Formula; Symmetry; Case; Functional; Density of states within about 0.4 eV of the Fermi energy [states/eV per atom]; Spin polarization near E_F [%]; M_tot per cell [Bohr magnetons]; Maximum spin magnetic moment on a single atom [Bohr magnetons]
monoclinic CoFeP₄; P2/m, No. 10; neutral vacant P site (Vac_P) (next to 1 Co, 2 Fe and 1 P), 24-site supercell; WC; 0.349; -1.75; 0.774; 0.363